Calculated properties

CaMg₂CdO₄ [Cmmm], -1.5% biaxial strain in the (001) plane by PBEsol → V/N 11.4 Å^3/atom
TiV3 [Cmcm] by PBEsol → V/N 13.8 Å^3/atom